Simulation summary

α-cristobalite SiO2(101) with 4.9 NH2 per 100 Å², etch step (*O)3Si(NH2) + HF(g) → (*O)3SiF + NH3(g) (HF replacing NH2), 1.63 nm² surface cell by transition-state theory on HSE06-D3(BJ)//r2SCAN+rVV10 with a CCSD(T) cluster correction (remark: r2SCAN+rVV10 missed its lab check on barriers; the surface is metastable, as it has a lower form) -> log10 of the forward rate per vacant site (s⁻¹) from the gas at a reactant partial pressure of 1 Torr and 25 °C -6.6, log10 of the forward rate per vacant site (s⁻¹) from the gas at a reactant partial pressure of 1 Torr and 250 °C -2.8, log10 of the forward rate per vacant site (s⁻¹) from the gas at a reactant partial pressure of 1 Torr and 600 °C -0.8, log10 of the forward rate constant (s⁻¹) at 25 °C, starting from the adsorbed reactant -5.4, log10 of the forward rate constant (s⁻¹) at 250 °C, starting from the adsorbed reactant 2.2, log10 of the forward rate constant (s⁻¹) at 600 °C, starting from the adsorbed reactant 6.2